{"compound": "Gd2PdGa8Al4", "space_group": "P4/nbm", "method": "PBE+U", "magnetization M [Bohr magnetons per atom]": 0.0}
{"compound": "Cu3Fe3SSe5", "space_group": "P3m1", "method": "rev-vdW-DF2", "magnetization M [Bohr magnetons per atom]": 0.6}
{"compound": "ScBi2RuO6", "space_group": "R3", "method": "r2SCAN meta-GGA", "magnetization M [Bohr magnetons per atom]": 0.1}
{"compound": "Sr4Fe2In2O9", "space_group": "Fmmm", "method": "r2SCAN meta-GGA", "magnetization M [Bohr magnetons per atom]": 0.0}
{"compound": "Ta3FeS6", "space_group": "P6322", "system": "-1% [0001] uniaxial strain", "method": "r2SCAN meta-GGA", "magnetization M [Bohr magnetons per atom]": 0.1}
{"compound": "PtNi5", "space_group": "P-3m1", "method": "GGA-PBE", "magnetization M [Bohr magnetons per atom]": 0.6}
{"compound": "SeVO4F", "space_group": "C2/c", "method": "PBE+U", "magnetization M [Bohr magnetons per atom]": 0.3}
{"compound": "WReSe4", "space_group": "P-6m2", "method": "GGA-PBE", "magnetization M [Bohr magnetons per atom]": 0.0}